First-principles data

compound	symmetry	system	functional	remark	result
Ba2BiTaO6	R-3	-1% biaxial strain in the (10-10) plane	r2SCAN meta-GGA	without LO-TO splitting	ω_max(Γ) 780 cm^-1
FeGa2Si	P6_3/mmc, #194	at the lattice parameters of FeAl2Si	HSE06 hybrid DFT	-	N(E) within ~0.2 eV of EF 0.286 states/eV per atom
S3Se2TeZr3	P3m1, #156	biaxially strained by -0.8% in the (0001) plane	r2SCAN+D3(BJ)+SOC	-	N(E) within ~0.2 eV of EF 0.177 states/eV per atom; strain energy 1.273 meV atom⁻¹; average of the two in-plane principal stresses (tension taken as positive) -1.010 GPa
Al5As4In2P3	R3m, #160	biaxially strained by -0.5% in the (0001) plane	HSE06 hybrid DFT	-	calculated direct band gap 1.954 eV
Br2Cl4Rb2Se	I4/mmm, #139	-	DD-PBE0	-	calculated bandgap energy 3.58 eV
MgNa2Se4Si	I-42m, #121	at the lattice parameters of Na2CdSiSe4	N12	-	min. optical phonon freq. at Γ (imag. as negative) 64.37 cm^-1; mean clamped-ion dielectric constant 5.412; directionally averaged long-wavelength refractive index 2.326; optical birefringence (extraordinary minus ordinary) 0.149
SSeTe2Zn4	P3m1, #156	-	Stillinger-Weber (force field)	-	B0 86 GPa
Zr4VWN6	C2/m	-	SevenNet-0 (machine-learned potential)	not the ground state	average volume per atom 11.4 Å3/atom